The substitutional-interstitial Ti-H pair (Ti on the Al site) in Al (Fm-3m, No. 225) (cell with 108 lattice sites, defect–defect distance 1.80 Å, 3 bridging host atoms, H 3-fold coordinated to Al) was studied in DFT-r2SCAN, where its minimum H-Al distance equals 1.83 Å.